According to r2SCAN+rVV10, tetragonal LuSbTe (P4/nmm) has an E_form of -1.13 eV per atom. At the r2SCAN+rVV10 level, tetragonal PbThOS2 (P4/nmm) shows an exfoliation energy normalised by in-plane area of 27.9 meV/Å² and an E_exf (no vdW term) of 9.9 meV/Å². At the r2SCAN+rVV10 level, orthorhombic CsNbB2O6 (Pmn21) shows a density ρ of 3.94 g/cm3, an E_hull (compound itself excluded from the hull) of -12 meV atom⁻¹ and an E_coh per atom of 6.47 eV per atom. At the DFT code (PBEsol) level, MoSe2: monolayer MoSe2 with 1 F, 1 Mo and 1 O added, and 1 Se removed, structure d0bddd shows an E − E_initial of -5.25 eV. At the VASP (PBE, half hole) level, a surface composed of H2N–Si–Si–OH dimers shows an O 1s chemical shift of -0.01 eV and a ΔBE(Si 2p, left atom) of 0.57 eV. At the PBE level, CeRh2Ir (P4/mmm) shows a mean atomic volume of 16.8 Å³/atom. At the PBE level, Co3Si (Pm-3m) shows a net spin moment of 0.33 μB per atom. According to our DFT code (PBEsol), Si: silicon with 1 P added and 3 Si removed, in charge state −1, structure d8ca18 has an E − E_initial of -0.46 eV.